First-principles data

cubic Cs2PtCl6(111)/rhombohedral CrGeTe3(0001) heterojunction | r²SCAN+rVV10 with HSE06 band edges | VBO (Cs2PtCl6 − CrGeTe3) -2.38 eV
Cmcm YSi(001) on I-43d Sc4C3(110) | r²SCAN+rVV10 with HSE06 band edges (remark: this method failed a lab check: a barrier's change between two metals on one substrate) | electron barrier height 0.91 eV | hole barrier height 0.06 eV
P4/mmm MnGa(110) on F-43m BeS(110) | r²SCAN+rVV10 | shortest interatomic distance across the interface 2.38 Å | dipole potential step across the interface -0.17 eV
crystalline Ru3Ta gate electrode on Al2O3, with 4.5 O/nm² at the interface | DFT-r2SCAN (remark: a learned potential made the glass; this method failed its lab check) | effective work function 4.676 eV
CuZn(110) on ZnWO4(010) (wolframite structure) | r²SCAN+rVV10 | film–substrate separation 2.21 Å
film of orthorhombic ScAlN2(110) on fcc Pd(110) | r²SCAN+rVV10 (remark: an idealized interface; this method failed its lab check) | reciprocal of the relaxed-ion interface capacitance per unit area -0.6 m²/F | excess equivalent oxide thickness Δt_eq with ions relaxed in the field -0.2 Å
S_Si at the C54-TiSi2(311)/Si(111) interface, 0.43 x 10^14 cm^-2 | DFT-r2SCAN (remark: an idealized interface; this method failed its lab check) | electron barrier change due to interface doping, Φ_Bn(doped) − Φ_Bn(clean) -0.01 eV
Bi0.5La0.5InO3/SrZrO3 grown on SrZrO3(001) | a dielectric-dependent hybrid+SOC (remark: this method failed a lab check: barrier for electrons) | CBO (SrZrO3 − Bi0.5La0.5InO3) 0.942 eV
hexagonal HfB2(10-11)/rhombohedral MgTiO3(0001) | r²SCAN+rVV10 with HSE06 band edges (remark: this method failed a lab check: a barrier's change between two metals on one substrate) | electron barrier height 1.05 eV | hole barrier height 4.21 eV
film of TiSi2(010) (Fddd) on monoclinic Li3TaO4(001) | r²SCAN+rVV10 (remark: this method failed a lab check: work of separation) | work of separation 1.03 J/m2
film of cubic NiAl(110) on rhombohedral BaTiO3(11-20) | r²SCAN+rVV10 | shortest interatomic distance across the interface 1.81 Å | dipole potential step across the interface 1.31 eV
Pmc21 ScAlN2(010) [wurtzite (10-10)] on Cmce KO(110) | r²SCAN+rVV10 with HSE06 band edges | VBO (ScAlN2 − KO) 1.57 eV | CBO (ScAlN2 − KO) 1.54 eV